First-principles data

BN (P-6m2) by GFN1-xTB (tight binding) (remark: doubtful) => me* 1.53 m_0
InGaS2 (R3m) by PBE+D3 => bulk elastic modulus 32 GPa
C15 Al2Ca (Fd-3m), under an applied pressure of 2 GPa by DFT-PBEsol => calculated band-gap energy 0.00 eV
Zn2CdS2Te (P3m1), under biaxial strain of +1% in the (11-20) plane, other dimensions fixed by DFT-PBEsol => strain energy Es 1.603 meV/atom, mean in-plane stress σ∥ (positive = tensile) 1.311 GPa
ZnPbS2 (P6_3mc) by rVV10 => volume 24.8 Å³ per atom
Al2AsSb (R3m), under biaxial strain of +2.4% in the (10-10) plane, other dimensions fixed by DFT-PBEsol => frequency of the lowest Γ-point optical mode (negative values denote imaginary frequencies) 60.55 cm-1
chalcopyrite AlCuTe2 by PW91 => volume 28.6 Å³ per atom
Cs5RbBr6 (P-3m1) by DFT-PBEsol => volumetric mass density 3.746 g/cm^3, mean nearest-neighbor separation 3.558 angstrom, cell length a 5.042 angstrom, unit-cell parameter c 24.75 angstrom, average Br-site bond length (6 nearest neighbors) 3.568 angstrom